First-principles data

crystal & symmetry & case & observed & method & remark & result \\
\hline
SnHgK$_2$Te$_4$ & #121 & - & - & r2SCAN+rVV10 & - & magnetic moment 0.00 μB/atom \\
WTa & #227 & (110) surface & - & DFT (r2SCAN) & - & γ$_{surf}$ 3.01 J/m2 \\
Ta4GeB & P4/mcc & (102) surface & - & DFT (r2SCAN) & on (102), next to Ta & E$_{FS}$(H$_2$O dissociation, adjacent fragments, r²SCAN) -3.67 eV \\
MnTi$_{15}$Si$_{16}$ & #8 & - & - & DFT (r2SCAN) & - & bulk modulus 149 GPa \\
CaBe2Ge2-type Pd$_2$SrSb$_2$ & - & neutral Sb-site vacancy (V$_{\mathrm{Sb}}$) & - & DFT (r2SCAN) & - & ΔM$_{tot}$ per vacancy 0.00 Bohr magnetons \\
Pb2MgO5 & Cmcm & - & - & DFT (r2SCAN) & - & bulk modulus 117 GPa \\
beta-FeSi$_2$ & - & (110) surface & FeSi2 (β, Cmce): ionisation energy 4.71 eV (n-type film, epitaxial on Si(111), photoelectron threshold) & r2SCAN+rVV10 & - & electron affinity (semilocal DFT) 4.10 eV; ionisation potential from a semi-local functional 5.07 eV \\
Ga$_3$RhYGe & #107 & - & - & DFT (r2SCAN) & - & ρ$_{calc}$ 7.14 g/cm^3; decomposition energy ΔE$_d$ (compound minus competing phases) 56 meV atom⁻¹; E$_{coh}$ per atom 4.31 eV per atom; DOS(E$_F$) 0.25 per eV per atom \\
CoTi$_2$Zr & #63 & - & - & RPBE & - & E$_{ad}$ of C using RPBE 0.18 eV \\
stannite-type ZnCu$_2$GeSe$_4$ & - & - & - & derived from HSE06, and from the study of doping limits (r2SCAN+rVV10, against HSE06's band edges) & - & separation of the n-type and p-type Fermi-level pinning energies 0.46 eV \\
ZnAg$_2$SiTeS$_3$ & #8 & neutral Zn-site vacancy (V$_{\mathrm{Zn}}$), Zn-rich limit & - & r2SCAN+rVV10 & - & energy of formation 1.96 eV \\
Ga$_2$Mg$_3$S$_6$ & #166 & - & - & G0W0 with spin-orbit coupling & - & calculated bandgap 3.01 eV \\